DFT results

r2SCANh predicts that TaIrSi in F$\bar{4}$3m has a formation energy from the elements of -0.93 eV atom⁻¹.
DFT (r2SCAN) gives CsNi16Al10Te2 in P4/mmm a formation energy from the elements of -0.56 eV atom⁻¹.
DFT (r2SCAN) predicts that NbVO$_{4}$ in Cmmm has a formation energy from the elements of -2.79 eV atom⁻¹.
DFT (r2SCAN) gives Co$_{6}$GaAlB$_{6}$ in Cmcm a formation energy from the elements of -0.22 eV atom⁻¹.
hybrid DFT (HSE06) predicts that Mg$_{4}$Ti$_{3}$O$_{10}$ in C2/c has a formation energy from the elements of -3.03 eV atom⁻¹.
r2SCAN+rVV10 gives In$_{4}$SiTe$_{4}$ in Pa$\bar{3}$ a formation energy from the elements of -0.30 eV atom⁻¹.
r2SCAN+rVV10 gives Ni$_{4}$GaGeSi$_{2}$ in Pm a formation energy from the elements of -0.41 eV atom⁻¹.
DFT (r2SCAN) gives HgZnAs$_{2}$P$_{2}$ in P2$_{1}$/c a formation energy from the elements of -0.14 eV atom⁻¹.
DFT (r2SCAN) predicts that NaSr$_{23}$B$_{8}$N$_{24}$ in P4/mmm has a formation energy from the elements of -1.07 eV atom⁻¹.
DFT (r2SCAN) predicts that CrSi2-type TaGe$_{2}$ has a formation energy from the elements of -0.19 eV atom⁻¹.
DFT (r2SCAN) predicts that ZrTaCuGeSi2Se in P4/nmm has a formation energy from the elements of -0.66 eV atom⁻¹.
DFT (r2SCAN) predicts that MgHf$_{2}$N$_{2}$ in R$\bar{3}$m has a formation energy from the elements of -1.43 eV atom⁻¹.
hybrid DFT (HSE06) predicts that inverse spinel NiGa$_{2}$O$_{4}$ in P4$_{1}$22 has a formation energy from the elements of -1.87 eV atom⁻¹.
DFT (r2SCAN) predicts that La$_{4}$AlN$_{3}$ in I4mm has a formation energy from the elements of -1.24 eV atom⁻¹.
DFT (r2SCAN) predicts that Ca6HfO8 in Fm-3m has a formation energy from the elements of -3.35 eV atom⁻¹.
r2SCAN+rVV10 gives CdSnI4 in P-3m1 a formation energy from the elements of -0.61 eV atom⁻¹.
r2SCAN+U predicts that Ba$_{7}$ZnFe$_{8}$As$_{16}$O$_{44}$ in Pm has a formation energy from the elements of -1.91 eV atom⁻¹.
In the lab, RbReO4 (I41/a) shows a formation enthalpy of -256.9 kcal/mol, or -1.857 eV/atom (298 K). DFT (r2SCAN) gives RbReO4 in Pbcn a formation energy from the elements of -2.03 eV atom⁻¹.
hybrid DFT (HSE06) predicts that RbNbO$_{3}$ in P4mm has a formation energy from the elements of -2.55 eV atom⁻¹.
r2SCAN+rVV10 gives InNb$_{2}$S$_{4}$ in R$\bar{3}$m a formation energy from the elements of -1.13 eV atom⁻¹.
DFT (r2SCAN) predicts that LiMo$_{2}$Ga$_{3}$ in P4$_{1}$32 has a formation energy from the elements of -0.07 eV atom⁻¹.
DFT (r2SCAN) gives ScPt$_{5}$Si in P4/mmm a formation energy from the elements of -1.02 eV atom⁻¹.
DFT (r2SCAN) predicts that Ba$_{6}$Hf$_{4}$O$_{13}$ in P4/mmm has a formation energy from the elements of -3.37 eV atom⁻¹.
DFT (r2SCAN) predicts that TlLaSe2 in R-3m has a formation energy from the elements of -1.67 eV atom⁻¹.